[LDA] titanium chromium tantalum carbide TiCr₂Ta₃C₆ [P3] (remark: doubtful: it includes the strain energy of another functional's geometry): E_f = 0.06 eV atom⁻¹
[PBEsol] calcium cobalt zirconium oxide CaCo₂ZrO₆ [R32], under an applied pressure of 4.5 GPa: volume strain εV = -1.993 %
[r2SCAN] Nb3TaO8 [C222], -2% biaxial strain in the (100) plane: calculated band-gap energy = 0.00 eV
[PBEsol] Ta-W-Al compound TaWAl₁₀ [P312] (remark: doubtful): electronic DOS in a window of about ±0.4 eV centered on the Fermi energy = 0.294 states/eV per atom
[PBEsol] gold copper antimonide AuCuSb [P4/nmm]: E_f = 0.03 eV atom⁻¹
[PBE] lead tin telluride Pb₄SnTe₅ [I4/mmm]: electron effective mass m* = 0.13 m_e
[PBE+U] LiMn5O7F [R3m]: magnetic moment = 1.50 μB/atom
[PET-MAD-S 1.6 (machine-learned potential)] Ti₂CSn MAX phase, +1.6% (0001) biaxial strain, out-of-plane dimension fixed (remark: without LO-TO splitting): highest-frequency Γ mode without LO–TO splitting = 548 cm-1